Simulation summary

One H2O molecule in vitreous In2O3 (at one cell's lowest site, centred 2.3 Å from the nearest atom of the undisturbed glass, closest contact H to O 1.50 Å, at rest) was studied in r2SCAN+rVV10 (remark: a learned potential made the glass; for the intact gas, which may also react with the glass; the energy may include a settling of the glass), where its q_Bader(molecule) equals -0.02 e, its max. bond length (molecule) equals 1.039 angstrom, its maximum atomic displacement of the glass equals 0.35 angstrom and its strain energy E_strain of the host glass equals 0.52 eV. the decomposition of adsorbed Mo(acac)3 to adsorbed Mo(acac)2 and adsorbed acetylacetonate on the molybdenum (110) surface precovered with 24.0 boron atoms per square nanometer (1.75 nm² cell, acac: acetylacetonate) was studied in harmonic transition-state theory on rev-vdW-DF2 (remark: this method missed its lab check on clean surfaces' barriers; the search may have missed a lower arrangement of the layer; DFT didn't follow the whole path; may be too fast, as any rise to the separated fragments isn't counted), where its log₁₀ of the forward rate constant kf (s⁻¹) at 200 °C equals 7.3, its log₁₀ of the forward rate constant kf (s⁻¹) at 300 °C equals 8.7, its log₁₀ of the forward rate constant kf (s⁻¹) at 400 °C equals 9.8 and its log10 γ at 300 °C, γ = reaction probability per gas-surface collision equals 0.0. the reaction Ni(tmeda)Cl2* → Ni(tmeda)Cl* + Cl* on Ni/Si-terminated NiSi(111) precovered with 2.6 Si per nm² (1.54 nm² cell, tmeda: tetramethylethylenediamine) was studied in r2SCAN+rVV10//rev-vdW-DF2 (remark: the same calculation in rev-vdW-DF2 missed its lab check on clean surfaces' barriers; the surface itself rearranges; may be bound too weakly, as this method favours another spin; further bonds break past the saddle; it binds differently on the clean surface), where its change in transition-state energy from the clean surface, with both energies relative to the gas equals 0.67 eV. the reaction Ru(CH2CHCHCH2)(PhEt)* → Ru(CH2CHCHCH)(PhEt)* + H* on Ru(10-15) precovered with 11.8 H per nm² (1.69 nm² cell, PhEt: ethylbenzene) was studied in optB88-vdW//rev-vdW-DF2 (remark: the same calculation in rev-vdW-DF2 missed its lab check on clean surfaces' barriers; the barrier may be too low, as DFT didn't follow the whole path; it binds differently on the clean surface), where its change in transition-state energy from the clean surface, with both energies relative to the gas equals 1.52 eV.